| Crystal | Space group | Functional | Computed band gap [eV] |
|---|---|---|---|
| Al2BiS4 | P4/nnc | r2SCAN+rVV10 | 2.9 |
| Pd3Co4 | R-3m | r2SCAN | 0.0 |